| formula | symmetry | method | formation energy [eV per atom] |
|---|---|---|---|
| Cd₃Hg₂Se₂S₃ | Imm2 | r2SCAN | -0.5 |
| Sr₃IrC₃P₂N | Pm | PBEsol | -0.4 |